r2SCAN predicts that TiNiB (Cmcm) has a λ_e-ph of 0.336 and an electronic mean free path at T = 300 K of 6.329 nm.
r2SCAN gives Ti2Ru6B (Fm-3m) a λ_e-ph of 1.452 and an electronic mean free path at T = 300 K of 1.976 nm.
PBEsol gives RhSi2 (Fm-3m, #225) (remark: doubtful: two programs disagree under PBEsol) a λ_e-ph of 0.737.
PBEsol gives SrMg2Y (Fm-3m) (remark: doubtful: two programs disagree under PBEsol) a λ_e-ph of 0.464.
r2SCAN gives La3AlO (Pm-3m) (+2.25% shear strain between [110] and [001]) a λ_e-ph of 0.309 and an electronic mean free path at T = 300 K of 8.155 nm.
PBEsol predicts that MoRe2Ti (Fm-3m, #225) has a λ_e-ph of 0.229 and an electronic mean free path at T = 300 K of 16.87 nm.
r2SCAN predicts that Sr2AgGa (Amm2) has a λ_e-ph of 0.542 and an electronic mean free path at T = 300 K of 4.537 nm.
r2SCAN predicts that Al4CuIrNi2 (Pmm2, #25) has a λ_e-ph of 0.276 and an electronic mean free path at T = 300 K of 15.66 nm.
PBEsol predicts that Si2Zr (Cmmm, #65) has a λ_e-ph of 0.311 and an electronic mean free path at T = 300 K of 10.76 nm.
PBEsol gives half-Heusler AgMgSb a λ_e-ph of 0.203 and an electronic mean free path at T = 300 K of 16.36 nm.
r2SCAN gives Mo3Cu (Cmmm) a λ_e-ph of 0.473 and an electronic mean free path at T = 300 K of 8.539 nm.
PBEsol gives Hf3N4Ta (Pmm2, #25) (uniaxial strain ε = +1.5% along [100]) a λ_e-ph of 0.424 and an electronic mean free path at T = 300 K of 7.003 nm.